| formula | symmetry | functional | volume per atom [Å^3/atom] |
|---|---|---|---|
| Sc2AgGa2 | C2/m | PBEsol | 19 |
| La4Hf3 | I4/mmm, No. 139 | HSE06 | 31 |
| GdCu2Ge2 | I4/mmm, No. 139 | PBEsol | 16 |
| Cu2CdGeTe4 | C2, No. 5 | PET-MAD-S 1.6 (machine-learned potential) | 29 |
| La3Ir3Ga2 | Cmcm, No. 63 | PBEsol | 22 |
| NbMo2N3 | P6322 | r²SCAN | 10 |
| LaLuCr2CSi2 | Cmcm, No. 63 | PBEsol | 16 |
| CsHgBrICl | P21/m | r²SCAN | 43 |